DFT results

When H interstitial in amorphous In-Si-Zn-O (In:Si:Zn = 3:1:2) (mean over O sites coordinated by 1 In and 3 Zn) is calculated with DFT (r2SCAN) (remark: a learned potential made the glass; not checked against measurements), the energy relative to the average O site (charge +1) is -0.22 eV.